According to DFT-PBE, Heusler ThAu$_{2}$In has a density ρ of 13.27 g/cm³, an energy above the lowest-energy combination of other phases of -72 meV per atom, a cohesive energy of 4.32 eV per atom and a DOS at E$_{F}$ of 0.52 per eV per atom.